Computed values

In6Ga2Se5S3 (Pm), under biaxial strain of -1.6% in the (001) plane by PET-OMat-S+D3(BJ) (machine-learned potential) -> energy relative to the unstrained cell 3.962 meV/atom, mean in-plane stress, positive in tension -1.487 GPa
ordered AlP0.4As0.6 (R3m), ε_biax = +1% in the (0001) plane, all other strains zero by GFN1-xTB (tight binding) -> energy relative to the unstrained cell 2.152 meV/atom, mean in-plane stress, positive in tension 1.562 GPa